DFT results

With r2SCAN0, of the electrons alone, at long wavelengths, we obtain for zircon-type hafnium orthosilicate a birefringence of 0.050 and a refractive index of 1.849.